Calculated properties

| formula | case | method | remark | ⁷⁵As NQCC [MHz] | net unpaired spin inside the atomic Voronoi polyhedron [electrons] |
|---|---|---|---|---|---|
| zinc-blende GaAs | tin-on-arsenic substitution, charge 0, spin 1/2, about C1 symmetry, nucleus: As with 4 Ga at 2.45 to 2.47 Å, 4.05 Å from the atom with the most spin | r2SCAN on HSE06 geometries | probably depends on the cell's size; sensitive to the k-mesh | 14.7 | 0.049 |